Calculated properties

## VRuAg2 in P4/nmm
r2SCAN meta-GGA results
V 3d electron count per atom (filled states): 3.9
barycentre of the filled part of the V 3d band referenced to the Fermi energy: -2.53 eV
Ru 4d electron count per atom (filled states): 7.4
barycentre of the filled part of the Ru 4d band referenced to the Fermi energy: -2.82 eV
Ag 4d electron count per atom (filled states): 9.9
barycentre of the filled part of the Ag 4d band referenced to the Fermi energy: -4.66 eV

## BaSc2Ge3O10 in P21/m
r2SCAN meta-GGA results
Ba 5p electron count per atom (filled states): 5.9
centroid of the occupied Ba 5p PDOS (E_VBM = 0): -10.00 eV
Sc 3d electron count per atom (filled states): 1.1
centroid of the occupied Sc 3d PDOS (E_VBM = 0): -2.39 eV
Ge 4s electron count per atom (filled states): 0.5
centroid of the occupied Ge 4s PDOS (E_VBM = 0): -6.76 eV

## tetragonal Sc2FeRu4RhB2 in P4/mbm
r2SCAN meta-GGA results
Rh 4d electron count per atom (filled states): 8.2
barycentre of the filled part of the Rh 4d band referenced to the Fermi energy: -3.36 eV
B 2p electron count per atom (filled states): 2.4
barycentre of the filled part of the B 2p band referenced to the Fermi energy: -4.06 eV

## trigonal EuIr2P2 in P3_221
r2SCAN meta-GGA results
Eu 5d electron count per atom (filled states): 1.8
Eu 4f electron count per atom (filled states): 6.8
centroid of the occupied Eu 4f PDOS (E_VBM = 0): -0.18 eV
Ir 5d electron count per atom (filled states): 7.9
centroid of the occupied Ir 5d PDOS (E_VBM = 0): -3.77 eV
P 3p electron count per atom (filled states): 3.4

## monoclinic C9H10ClNO3 in Cc
r2SCAN+rVV10 results
N 2p electron count per atom (filled states): 4.1
centroid of the occupied N 2p PDOS (E_VBM = 0): -5.73 eV
Cl 3p electron count per atom (filled states): 5.1
centroid of the occupied Cl 3p PDOS (E_VBM = 0): -2.18 eV

## K2(BF4)F2 in Cm
r2SCAN meta-GGA results
K 3p electron count per atom (filled states): 6.0
centroid of the occupied K 3p PDOS (E_VBM = 0): -9.73 eV
B 2p electron count per atom (filled states): 0.8
centroid of the occupied B 2p PDOS (E_VBM = 0): -5.18 eV
F 2p electron count per atom (filled states): 5.5
centroid of the occupied F 2p PDOS (E_VBM = 0): -2.30 eV

## NiAs-type BeTe in P63/mmc
r2SCAN meta-GGA results
Te 5s electron count per atom (filled states): 1.6
barycentre of the filled part of the Te 5s band referenced to the Fermi energy: -11.35 eV
Te 5p electron count per atom (filled states): 4.1
barycentre of the filled part of the Te 5p band referenced to the Fermi energy: -3.24 eV

## C6H15F4NS in P-1
r2SCAN+rVV10 results
S 3p electron count per atom (filled states): 1.9
centroid of the occupied S 3p PDOS (E_VBM = 0): -6.79 eV
F 2p electron count per atom (filled states): 5.3
centroid of the occupied F 2p PDOS (E_VBM = 0): -4.86 eV

## triclinic C12H12CuN2O7S in P-1
r2SCAN+rVV10 results
N 2p electron count per atom (filled states): 3.7
centroid of the occupied N 2p PDOS (E_VBM = 0): -6.18 eV
H 1s electron count per atom (filled states): 0.6
centroid of the occupied H 1s PDOS (E_VBM = 0): -6.82 eV
Cu 3d electron count per atom (filled states): 9.2
centroid of the occupied Cu 3d PDOS (E_VBM = 0): -2.02 eV

## MoNi in P21/m
r2SCAN meta-GGA results
Mo 4d electron count per atom (filled states): 5.3
barycentre of the filled part of the Mo 4d band referenced to the Fermi energy: -2.83 eV
Ni 3d electron count per atom (filled states): 8.8
barycentre of the filled part of the Ni 3d band referenced to the Fermi energy: -2.24 eV

## tetragonal AgCuHgSnS4 in I-4
r2SCAN meta-GGA results
Ag 4d electron count per atom (filled states): 9.8
barycentre of the filled part of the Ag 4d band referenced to the Fermi energy: -3.47 eV
Cu 3d electron count per atom (filled states): 9.7
barycentre of the filled part of the Cu 3d band referenced to the Fermi energy: -1.72 eV
Hg 5d electron count per atom (filled states): 10
barycentre of the filled part of the Hg 5d band referenced to the Fermi energy: -7.13 eV

## orthorhombic Ni4Zn3Ga in Pmma
r2SCAN meta-GGA results
Ga 4p electron count per atom (filled states): 3.0
barycentre of the filled part of the Ga 4p band referenced to the Fermi energy: -4.36 eV